First-principles data

PET-OMat-S (machine-learned potential) run on Hf4SeS3Te4, sheet (remark: doubtful: the cell and its end members may not have kept one structure) finished: alloy formation energy referenced to the corresponding HfSeTe and HfSTe sheets = -0.458 meV/atom